DFT results

r2SCAN meta-GGA gives the H–N complex (Hᵢ–N_Si) in diamond cubic elemental silicon (charge 0) (remark: such values missed their lab check; one k-point can split like atoms by about 0.3 eV; the frozen core may make Si's shifts 10 to 20% too large) an initial-state Si 2p binding-energy shift from the perfect crystal (mean over 3 atoms 2.1 Å from the defect's centre) of 0.87 eV, an initial-state Si 2p binding-energy shift from the perfect crystal (one atom 2.5 Å from the defect's centre) of -0.49 eV, an initial-state Si 2p binding-energy shift from the perfect crystal (mean over 6 atoms 3.7 Å from the defect's centre) of 0.16 eV, an initial-state Si 2p binding-energy shift from the perfect crystal (mean over 3 atoms 3.8 Å from the defect's centre) of -0.16 eV and an initial-state Si 2p binding-energy shift from the perfect crystal (mean over 3 atoms 4.1 Å from the defect's centre) of -0.12 eV.